Relaxed structures from a DFT study of Ni on Si's site at the 90° Shockley partial in Si (Fd-3m)

They can include metastable forms and reference structures, such as a clean host or a free molecule. Learned potentials proposed many of the starting structures, and made any amorphous part.

The defect in the dipole's cell (NiSi575, charge -1, net moment 1 μB), relaxed in r2SCAN:
576
Lattice="18.8433 -18.9121 -0.0004 21.0148 18.9121 -0.0003 0 0 15.3992" pbc="T T T"
Si 16.451 -12.99 0.048
Si 23.081 -12.99 0.046
Si 18.667 -12.201 0.041
Si 25.254 -12.155 0.039
Si 11.934 -9.839 0.032
Si 18.641 -9.84 0
Si 14.172 -9.041 0
Si 9.705 -5.785 0.048
Si 30.729 5.819 0.039
Si 32.955 6.678 0.047
Si 26.258 9.05 0.003
Si 21.785 9.849 -0.002
Si 28.494 9.859 0.033
Si 15.157 12.172 0.032
Si 21.749 12.21 0.038
Si 17.331 13.003 0.038
Si 23.965 12.998 0.048
Si 21.001 -16.151 0.102
Si 16.542 -15.352 0.09
Si 7.473 -6.654 0.052
Si 9.695 -3.369 0.069
Si 31.764 -2.882 0.066
Si 5.061 -2.747 0.109
Si 35.342 2.755 0.103
Si 8.646 2.897 0.129
Si 30.746 3.417 0.054
Si 4.335 3.569 0.103
Si 17.226 15.355 0.09
Si 23.863 15.358 0.092
Si 19.403 16.162 0.098
Si 37.91 -0.394 0.192
Si 2.469 0.402 0.192
Si 31.189 -0.615 0.298
Si 4.729 -0.392 0.261
Si 35.637 0.393 0.25
Si 9.088 0.619 0.534
Si 11.361 0.629 1.424
Ni 29.339 -0.46 1.612
Si 15.754 -0.394 1.692
Si 24.734 0.38 1.7
Si 13.153 -3.471 1.825
Si 19.913 -3.539 1.83
Si 26.532 -3.534 1.839
Si 15.455 -2.739 1.82
Si 22.152 -2.735 1.822
Si 28.699 -2.645 1.834
Si 22.454 -0.388 1.753
Si 18.02 0.394 1.755
Si 18.294 2.744 1.816
Si 25.001 2.731 1.823
Si 11.777 2.911 1.785
Si 20.532 3.546 1.829
Si 27.306 3.454 1.836
Si 13.992 3.597 1.803
Si 14.052 5.936 1.842
Si 15.292 -9.84 1.929
Si 21.955 -9.836 1.921
Si 28.517 -9.796 1.867
Si 17.525 -9.055 1.919
Si 24.152 -9.021 1.912
Si 30.719 -6.779 1.858
Si 17.564 -6.69 1.877
Si 24.19 -6.672 1.875
Si 13.086 -5.851 1.88
Si 19.798 -5.899 1.87
Si 26.397 -5.882 1.859
Si 27.348 5.841 1.885
Si 20.635 5.906 1.868
Si 16.259 6.704 1.865
Si 22.87 6.696 1.878
Si 9.684 6.8 1.862
Si 16.278 9.048 1.904
Si 22.899 9.06 1.918
Si 11.898 9.816 1.864
Si 25.131 9.844 1.931
Si 18.474 9.854 1.915
Si 17.685 -16.142 2.021
Si 19.884 -15.348 2.018
Si 13.08 -13.022 1.979
Si 19.785 -12.991 1.971
Si 15.309 -12.213 1.966
Si 21.983 -12.193 1.965
Si 10.814 -9.023 1.959
Si 10.828 -6.618 1.961
Si 32.893 -5.964 1.953
Si 6.316 -5.885 1.982
Si 32.818 -3.628 2.01
Si 6.241 -3.513 2.02
Si 34.954 -2.759 2.018
Si 8.463 -2.647 2.03
Si 31.922 2.658 2.013
Si 5.435 2.769 2.038
Si 34.154 3.514 2.013
Si 7.565 3.66 2.042
Si 7.506 5.992 1.97
Si 29.598 6.63 1.958
Si 29.609 9.034 1.959
Si 18.433 12.21 1.957
Si 25.104 12.216 1.967
Si 20.632 13.002 1.968
Si 20.522 15.359 2.013
Si 22.721 16.151 2.023
Si 1.393 -0.401 2.108
Si 38.995 0.408 2.101
Si 34.47 -0.432 2.151
Si 5.799 0.422 2.209
Si 32.1 0.293 2.28
Si 8.082 -0.31 2.393
Si 12.379 -0.303 3.419
Si 28.017 0.214 3.355
Si 25.738 -0.399 3.644
Si 14.675 0.406 3.591
Si 29.622 -3.729 3.714
Si 18.823 -2.75 3.75
Si 25.423 -2.742 3.729
Si 12.027 -2.644 3.741
Si 19.101 -0.399 3.685
Si 21.363 0.404 3.685
Si 15.002 2.75 3.719
Si 21.623 2.756 3.749
Si 17.226 3.538 3.744
Si 10.774 3.759 3.736
Si 18.636 -9.844 3.848
Si 25.226 -9.823 3.84
Si 14.166 -9.049 3.85
Si 20.851 -9.05 3.839
Si 27.422 -9.047 3.796
Si 14.199 -6.666 3.809
Si 20.886 -6.692 3.8
Si 27.428 -6.727 3.78
Si 29.639 -6.036 3.775
Si 16.455 -5.901 3.797
Si 23.099 -5.888 3.791
Si 16.559 -3.537 3.751
Si 23.208 -3.535 3.754
Si 28.378 2.579 3.758
Si 23.888 3.537 3.75
Si 17.326 5.895 3.784
Si 23.978 5.902 3.797
Si 10.779 6.064 3.774
Si 12.998 6.743 3.772
Si 19.541 6.697 3.796
Si 26.233 6.668 3.81
Si 12.997 9.064 3.79
Si 19.57 9.057 3.835
Si 15.193 9.842 3.83
Si 21.785 9.849 3.847
Si 16.538 -15.355 3.936
Si 16.447 -12.993 3.896
Si 23.081 -12.991 3.895
Si 18.664 -12.205 3.889
Si 25.253 -12.157 3.888
Si 11.927 -9.851 3.882
Si 7.473 -6.654 3.902
Si 9.705 -5.785 3.898
Si 9.695 -3.369 3.918
Si 35.337 2.754 3.943
Si 30.695 3.366 3.91
Si 30.708 5.786 3.895
Si 32.939 6.66 3.899
Si 26.256 9.051 3.85
Si 28.494 9.859 3.882
Si 15.153 12.179 3.87
Si 21.749 12.21 3.886
Si 17.328 13.006 3.884
Si 23.965 12.998 3.897
Si 17.221 15.36 3.935
Si 23.864 15.358 3.939
Si 19.399 16.163 3.94
Si 21.001 -16.152 3.95
Si 31.749 -2.88 3.968
Si 5.061 -2.748 3.958
Si 37.884 -0.396 4.008
Si 2.469 0.402 4.038
Si 35.596 0.387 4.045
Si 8.647 2.897 3.979
Si 4.335 3.568 3.952
Si 4.729 -0.392 4.109
Si 31.232 -0.612 4.346
Si 9.091 0.619 4.385
Si 28.985 -0.616 5.282
Si 11.364 0.628 5.275
Si 15.754 -0.394 5.542
Si 28.642 -2.905 5.641
Si 22.411 -0.385 5.623
Si 18.02 0.393 5.604
Si 24.663 0.404 5.573
Si 11.778 2.91 5.635
Si 28.52 -9.797 5.717
Si 30.733 -6.781 5.708
Si 17.562 -6.691 5.727
Si 24.164 -6.696 5.721
Si 13.086 -5.852 5.73
Si 19.795 -5.9 5.72
Si 26.367 -5.925 5.7
Si 26.428 -3.589 5.662
Si 13.152 -3.471 5.675
Si 19.906 -3.54 5.682
Si 15.455 -2.74 5.67
Si 22.142 -2.736 5.674
Si 18.294 2.743 5.665
Si 24.975 2.748 5.682
Si 20.532 3.546 5.678
Si 27.276 3.475 5.674
Si 13.994 3.596 5.653
Si 14.054 5.935 5.692
Si 20.635 5.906 5.716
Si 27.336 5.856 5.736
Si 16.26 6.704 5.713
Si 22.869 6.695 5.726
Si 9.686 6.799 5.712
Si 16.278 9.049 5.749
Si 11.902 9.814 5.715
Si 13.086 -13.018 5.827
Si 19.78 -12.996 5.82
Si 15.313 -12.21 5.815
Si 21.979 -12.2 5.814
Si 15.293 -9.838 5.779
Si 21.945 -9.846 5.769
Si 17.525 -9.054 5.768
Si 10.812 -9.024 5.808
Si 24.141 -9.039 5.76
Si 10.827 -6.619 5.81
Si 32.911 -5.976 5.807
Si 6.315 -5.885 5.832
Si 7.507 5.992 5.819
Si 29.592 6.628 5.807
Si 29.608 9.033 5.809
Si 22.898 9.06 5.766
Si 25.13 9.845 5.779
Si 18.475 9.854 5.763
Si 18.433 12.209 5.803
Si 25.103 12.217 5.816
Si 20.631 13.003 5.815
Si 17.682 -16.144 5.866
Si 19.881 -15.352 5.866
Si 32.847 -3.643 5.869
Si 6.241 -3.513 5.87
Si 34.975 -2.755 5.875
Si 8.463 -2.647 5.88
Si 1.382 -0.402 5.946
Si 38.976 0.404 5.93
Si 31.944 2.661 5.861
Si 5.435 2.769 5.887
Si 34.167 3.522 5.86
Si 7.565 3.661 5.891
Si 20.522 15.361 5.858
Si 22.72 16.151 5.869
Si 34.585 -0.41 6.028
Si 5.8 0.422 6.057
Si 8.082 -0.31 6.242
Si 32.301 0.318 6.183
Si 12.382 -0.302 7.272
Si 28.032 0.309 7.289
Si 14.681 0.406 7.446
Si 19.087 -0.399 7.544
Si 25.745 -0.396 7.469
Si 27.421 -9.05 7.645
Si 20.886 -6.69 7.65
Si 27.423 -6.731 7.627
Si 29.643 -6.054 7.626
Si 16.455 -5.9 7.647
Si 23.1 -5.887 7.641
Si 29.644 -3.75 7.588
Si 16.557 -3.537 7.603
Si 23.206 -3.53 7.604
Si 18.819 -2.75 7.604
Si 25.427 -2.742 7.581
Si 12.028 -2.644 7.592
Si 21.339 0.408 7.552
Si 28.39 2.652 7.596
Si 15.003 2.751 7.571
Si 21.613 2.76 7.605
Si 17.228 3.536 7.595
Si 23.874 3.548 7.61
Si 10.773 3.758 7.586
Si 17.327 5.894 7.633
Si 10.779 6.063 7.624
Si 12.999 6.741 7.622
Si 19.543 6.696 7.647
Si 13 9.062 7.641
Si 16.452 -12.989 7.745
Si 23.08 -12.993 7.745
Si 18.667 -12.202 7.739
Si 25.253 -12.159 7.738
Si 11.929 -9.848 7.732
Si 18.638 -9.841 7.698
Si 25.225 -9.826 7.689
Si 14.168 -9.047 7.7
Si 20.852 -9.048 7.689
Si 14.199 -6.665 7.659
Si 9.705 -5.785 7.747
Si 30.714 5.795 7.743
Si 23.972 5.911 7.652
Si 26.226 6.678 7.662
Si 32.945 6.665 7.748
Si 19.57 9.055 7.684
Si 26.253 9.058 7.702
Si 15.198 9.834 7.681
Si 21.786 9.847 7.697
Si 28.493 9.86 7.732
Si 15.165 12.168 7.723
Si 21.749 12.209 7.735
Si 17.337 13.002 7.736
Si 23.964 12.997 7.746
Si 20.999 -16.153 7.798
Si 16.547 -15.349 7.786
Si 7.473 -6.653 7.752
Si 9.696 -3.368 7.768
Si 31.772 -2.888 7.81
Si 5.06 -2.747 7.806
Si 35.35 2.759 7.795
Si 8.646 2.897 7.829
Si 30.722 3.379 7.758
Si 4.334 3.567 7.8
Si 17.237 15.355 7.787
Si 23.863 15.358 7.788
Si 19.412 16.162 7.793
Si 37.929 -0.393 7.875
Si 2.463 0.401 7.879
Si 35.67 0.402 7.926
Si 4.725 -0.392 7.953
Si 31.321 -0.608 8.19
Si 9.088 0.619 8.234
Si 29.066 -0.617 9.129
Si 11.361 0.628 9.124
Si 15.758 -0.394 9.4
Si 24.686 0.404 9.421
Si 26.373 -5.923 9.549
Si 26.438 -3.585 9.513
Si 13.154 -3.47 9.526
Si 19.908 -3.539 9.533
Si 28.653 -2.899 9.493
Si 15.457 -2.739 9.524
Si 22.145 -2.734 9.526
Si 22.426 -0.385 9.469
Si 18.026 0.394 9.47
Si 18.294 2.744 9.521
Si 24.979 2.751 9.528
Si 11.777 2.911 9.485
Si 20.532 3.546 9.537
Si 27.279 3.486 9.53
Si 13.992 3.597 9.504
Si 14.052 5.937 9.544
Si 15.295 -9.836 9.629
Si 21.948 -9.843 9.619
Si 28.519 -9.798 9.567
Si 17.527 -9.053 9.618
Si 24.143 -9.036 9.61
Si 30.735 -6.787 9.562
Si 17.563 -6.689 9.578
Si 24.168 -6.692 9.571
Si 13.087 -5.851 9.58
Si 19.796 -5.898 9.571
Si 20.635 5.906 9.571
Si 27.338 5.865 9.583
Si 16.261 6.7 9.563
Si 22.869 6.696 9.585
Si 9.684 6.798 9.561
Si 16.281 9.043 9.6
Si 22.897 9.061 9.62
Si 11.903 9.81 9.566
Si 25.129 9.846 9.633
Si 18.477 9.852 9.614
Si 17.69 -16.141 9.718
Si 19.887 -15.349 9.716
Si 13.09 -13.015 9.677
Si 19.784 -12.993 9.67
Si 15.316 -12.207 9.665
Si 21.982 -12.198 9.664
Si 10.814 -9.022 9.658
Si 10.828 -6.617 9.66
Si 32.916 -5.986 9.654
Si 6.314 -5.884 9.681
Si 32.858 -3.655 9.716
Si 6.239 -3.511 9.719
Si 34.984 -2.759 9.721
Si 8.462 -2.647 9.729
Si 31.956 2.66 9.715
Si 5.433 2.769 9.737
Si 34.176 3.525 9.71
Si 7.563 3.659 9.741
Si 7.506 5.991 9.669
Si 29.596 6.633 9.656
Si 29.609 9.037 9.657
Si 18.437 12.207 9.655
Si 25.102 12.218 9.668
Si 20.635 13.001 9.666
Si 20.529 15.358 9.711
Si 22.726 16.151 9.721
Si 1.402 -0.4 9.803
Si 39.01 0.41 9.793
Si 34.616 -0.41 9.878
Si 5.793 0.421 9.906
Si 32.338 0.318 10.044
Si 8.077 -0.309 10.091
Si 12.377 -0.303 11.12
Si 28.072 0.319 11.127
Si 25.783 -0.394 11.314
Si 14.673 0.407 11.294
Si 29.653 -3.74 11.447
Si 25.44 -2.737 11.434
Si 12.026 -2.644 11.441
Si 19.118 -0.399 11.404
Si 21.389 0.402 11.422
Si 28.404 2.66 11.444
Si 15.001 2.751 11.421
Si 17.225 3.539 11.447
Si 10.772 3.759 11.436
Si 18.641 -9.839 11.548
Si 25.226 -9.823 11.54
Si 14.171 -9.044 11.55
Si 20.856 -9.045 11.54
Si 27.423 -9.047 11.495
Si 14.203 -6.663 11.51
Si 20.891 -6.686 11.5
Si 27.427 -6.727 11.478
Si 29.645 -6.045 11.477
Si 16.459 -5.898 11.499
Si 23.106 -5.882 11.492
Si 16.563 -3.535 11.455
Si 23.217 -3.525 11.454
Si 18.829 -2.749 11.458
Si 21.626 2.756 11.459
Si 23.89 3.536 11.47
Si 17.325 5.896 11.486
Si 23.979 5.902 11.505
Si 10.778 6.064 11.475
Si 12.996 6.745 11.475
Si 19.541 6.698 11.499
Si 26.233 6.668 11.52
Si 12.996 9.067 11.498
Si 19.57 9.057 11.536
Si 15.198 9.829 11.529
Si 21.785 9.85 11.549
Si 16.553 -15.347 11.636
Si 16.456 -12.986 11.596
Si 23.08 -12.991 11.596
Si 18.671 -12.199 11.589
Si 25.253 -12.158 11.588
Si 11.931 -9.844 11.581
Si 7.472 -6.652 11.601
Si 9.704 -5.784 11.597
Si 9.694 -3.368 11.618
Si 35.358 2.761 11.646
Si 30.731 3.387 11.606
Si 30.719 5.802 11.591
Si 32.95 6.669 11.597
Si 26.256 9.052 11.555
Si 28.493 9.862 11.581
Si 15.167 12.16 11.573
Si 21.749 12.211 11.588
Si 17.338 12.999 11.586
Si 23.965 12.998 11.599
Si 17.238 15.352 11.637
Si 23.863 15.359 11.642
Si 19.414 16.16 11.643
Si 21 -16.152 11.651
Si 31.788 -2.894 11.652
Si 5.06 -2.747 11.659
Si 37.944 -0.393 11.723
Si 2.466 0.402 11.741
Si 8.645 2.898 11.679
Si 4.334 3.568 11.652
Si 4.727 -0.392 11.81
Si 35.693 0.405 11.775
Si 31.344 -0.613 12.025
Si 9.086 0.619 12.083
Si 29.103 -0.592 12.98
Si 11.359 0.628 12.974
Si 15.753 -0.394 13.243
Si 22.5 -0.388 13.342
Si 18.019 0.395 13.309
Si 24.805 0.381 13.323
Si 11.775 2.91 13.334
Si 28.518 -9.793 13.419
Si 30.724 -6.766 13.425
Si 17.569 -6.686 13.428
Si 24.173 -6.688 13.421
Si 13.087 -5.85 13.429
Si 19.804 -5.895 13.423
Si 26.378 -5.915 13.399
Si 26.452 -3.576 13.367
Si 13.152 -3.47 13.374
Si 19.924 -3.535 13.386
Si 28.665 -2.878 13.35
Si 15.455 -2.739 13.371
Si 22.168 -2.732 13.385
Si 18.294 2.744 13.368
Si 25.005 2.736 13.389
Si 20.532 3.547 13.384
Si 27.302 3.458 13.4
Si 13.991 3.597 13.353
Si 27.349 5.847 13.441
Si 14.052 5.936 13.393
Si 20.635 5.907 13.419
Si 16.259 6.704 13.415
Si 22.87 6.696 13.432
Si 9.684 6.802 13.412
Si 11.898 9.826 13.421
Si 13.095 -13.009 13.527
Si 19.783 -12.993 13.522
Si 15.32 -12.204 13.515
Si 21.981 -12.197 13.515
Si 15.299 -9.833 13.479
Si 21.949 -9.842 13.47
Si 10.815 -9.02 13.507
Si 17.531 -9.049 13.469
Si 24.145 -9.033 13.46
Si 10.828 -6.616 13.509
Si 32.915 -5.994 13.5
Si 6.315 -5.885 13.532
Si 7.506 5.994 13.52
Si 29.599 6.637 13.506
Si 16.278 9.048 13.455
Si 29.609 9.039 13.506
Si 22.899 9.06 13.469
Si 25.131 9.844 13.483
Si 18.475 9.854 13.466
Si 18.434 12.208 13.508
Si 25.104 12.216 13.518
Si 20.632 13.003 13.519
Si 17.685 -16.143 13.572
Si 19.884 -15.35 13.568
Si 32.857 -3.67 13.562
Si 6.24 -3.512 13.57
Si 34.979 -2.763 13.567
Si 8.463 -2.647 13.58
Si 31.965 2.672 13.56
Si 5.434 2.77 13.588
Si 34.182 3.531 13.558
Si 7.564 3.662 13.592
Si 20.523 15.36 13.565
Si 22.722 16.152 13.574
Si 1.392 -0.4 13.662
Si 34.631 -0.413 13.713
Si 38.992 0.407 13.658
Si 5.798 0.422 13.759
Si 8.08 -0.31 13.943
Si 32.37 0.333 13.868
Si 12.378 -0.303 14.969
Si 28.398 0.242 15.138
Si 14.674 0.407 15.142
Si 19.103 -0.399 15.237
Si 25.965 -0.423 15.223
Si 21.366 0.403 15.243
Si 27.421 -9.039 15.346
Si 27.424 -6.718 15.334
Si 29.627 -6.002 15.337
Si 16.458 -5.898 15.347
Si 23.115 -5.879 15.345
Si 29.611 -3.685 15.347
Si 16.561 -3.535 15.301
Si 23.242 -3.523 15.311
Si 18.825 -2.749 15.301
Si 25.477 -2.74 15.307
Si 12.027 -2.644 15.291
Si 28.462 2.633 15.313
Si 15.001 2.75 15.269
Si 21.625 2.756 15.302
Si 17.225 3.539 15.295
Si 23.89 3.537 15.312
Si 10.772 3.759 15.285
Si 17.326 5.896 15.335
Si 10.778 6.064 15.324
Si 12.996 6.743 15.322
Si 19.541 6.698 15.347
Si 12.996 9.064 15.342
Si 25.227 -9.82 15.391
Si 20.857 -9.044 15.39
Si 14.203 -6.661 15.359
Si 20.898 -6.685 15.352
Si 23.979 5.902 15.35
Si 26.234 6.665 15.367
Si 19.569 9.057 15.386
Si 15.194 9.838 15.385
